Calculated properties

Within r²SCAN, interstitial O (O_i) in Mo3Si [Pm-3n] (another low-energy site, O with 1 Si and 3 Mo neighbors, 1.25 Å from the nearest ideal Si lattice position) is found to have a smallest ħω of the three localized O modes in a rigid host lattice of 55 meV, a ħω_2 of O in the frozen host (ω1 ≤ ω2 ≤ ω3) of 55 meV and a ħω_max of the three O modes (fixed host) of 87 meV.
Within r²SCAN, migration of the O interstitial in CoSi [P2_13] (at the highest-energy saddle point for 3D diffusion, O coordinated by 2 Si and 1 Co) is found to have a lower O vibrational frequency ħω normal to the jump path in a rigid host lattice of 59 meV and a vibrational quantum of O for the higher of two modes orthogonal to the reaction coordinate (rigid host) of 96 meV.
Interstitial O (O_i) in TiAl3 [I4/mmm] (another low-energy site, O with 3 Al and 1 Ti neighbors, 1.61 Å from the nearest ideal Al lattice position) was studied in r²SCAN, where its smallest ħω of the three localized O modes in a rigid host lattice equals 50 meV, its ħω_2 of O in the frozen host (ω1 ≤ ω2 ≤ ω3) equals 61 meV and its ħω_max of the three O modes (fixed host) equals 68 meV.
Interstitial O in TiSi [Pnma] (another low site, O next to 4 Ti and 2 Si, 1.91 Å from the nearest ideal Ti site) was studied in r²SCAN, where its smallest ħω of the three localized O modes in a rigid host lattice equals 42 meV, its ħω_2 of O in the frozen host (ω1 ≤ ω2 ≤ ω3) equals 43 meV and its ħω_max of the three O modes (fixed host) equals 68 meV.
One O atom captured by the N monovacancy in TiN [Fm-3m] (O adjacent to 6 Ti) was studied in r²SCAN, where its smallest ħω of the three localized O modes in a rigid host lattice equals 47 meV, its ħω_2 of O in the frozen host (ω1 ≤ ω2 ≤ ω3) equals 47 meV and its ħω_max of the three O modes (fixed host) equals 47 meV.
One O atom captured by the Al monovacancy in RuAl [Pm-3m] (2 Al and 2 Ru around O, with one Ru hop giving V_Ru + Ru_Al) was studied in r²SCAN, where its smallest ħω of the three localized O modes in a rigid host lattice equals 34 meV, its ħω_2 of O in the frozen host (ω1 ≤ ω2 ≤ ω3) equals 41 meV and its ħω_max of the three O modes (fixed host) equals 64 meV.
Within r²SCAN, interstitial O in NbAl3 [I4/mmm] (most stable site, O next to 5 Al and 1 Nb) is found to have a smallest ħω of the three localized O modes in a rigid host lattice of 33 meV, a ħω_2 of O in the frozen host (ω1 ≤ ω2 ≤ ω3) of 33 meV and a ħω_max of the three O modes (fixed host) of 56 meV.
Within r²SCAN, one O atom captured by the Si monovacancy in Ti5Si3 [P6_3/mcm] (O adjacent to 3 Ti) is found to have a smallest ħω of the three localized O modes in a rigid host lattice of 37 meV, a ħω_2 of O in the frozen host (ω1 ≤ ω2 ≤ ω3) of 38 meV and a ħω_max of the three O modes (fixed host) of 46 meV.